{"formula": "α-cristobalite SiO2(101) with 4.9 single silanols per nm²", "case": "band of the scissor of CH2 bonded to C and Mo (one mode per cell) at the reacting site after the step O-MoCl4* + AlEt3 → O-MoEtCl3* + AlEt2Cl (earlier: MoCl5 binds at O-H and loses Cl as HCl), 1.6 nm² cell", "xc": "r²SCAN+rVV10", "remark": "not checked against measurements; the product may have lower forms", "IR intensity per cell with the field normal to the surface [km/mol]": 4.4}